Simulation summary

r2SCAN+D3(BJ) predicts that TePI in P3m1 has a maximum zone-centre phonon frequency ω_max of the modelled cell of 312.7 1/cm.
HSE06 gives BaCaSbH in P-6m2 a maximum zone-centre phonon frequency ω_max of the modelled cell of 791.5 1/cm.
PBEsol predicts that MoW3O12 in Cm has a maximum zone-centre phonon frequency ω_max of the modelled cell of 1028 1/cm.
PBEsol gives cubic lithium bismuthide a maximum zone-centre phonon frequency ω_max of the modelled cell of 371.4 1/cm.